{"formula": "CeP2S6", "sg": "P42/m", "xc": "r2SCAN+rVV10", "electrons per atom (filled shells, Ce 5d)": 2.1, "electrons per atom (filled shells, Ce 4f)": 1.0, "band centre from the valence band top (filled shells, Ce 4f) [eV]": -0.78, "electrons per atom (filled shells, P 3p)": 2.9, "electrons per atom (filled shells, S 3p)": 4.4, "band centre from the valence band top (filled shells, S 3p) [eV]": -2.04}
{"formula": "V2NiB2", "sg": "P4/mbm", "xc": "DFT-r2SCAN", "electrons per atom (filled shells, V 3d)": 3.9, "band centre from the Fermi level (filled shells, V 3d) [eV]": -2.46, "electrons per atom (filled shells, Ni 3d)": 8.7, "band centre from the Fermi level (filled shells, Ni 3d) [eV]": -2.66, "electrons per atom (filled shells, B 2p)": 2.7, "band centre from the Fermi level (filled shells, B 2p) [eV]": -4.20}
{"formula": "GeSb2Se4", "sg": "R-3m", "xc": "r2SCAN+rVV10", "electrons per atom (filled shells, Se 4p)": 4.4, "band centre from the valence band top (filled shells, Se 4p) [eV]": -3.32}
{"formula": "La2NiPdGe4", "sg": "Amm2", "xc": "DFT-r2SCAN", "electrons per atom (filled shells, La 5d)": 2.2, "band centre from the Fermi level (filled shells, La 5d) [eV]": -2.58, "electrons per atom (filled shells, La 4f)": 0.2, "band centre from the Fermi level (filled shells, La 4f) [eV]": -1.75, "electrons per atom (filled shells, Ni 3d)": 8.9, "band centre from the Fermi level (filled shells, Ni 3d) [eV]": -2.10}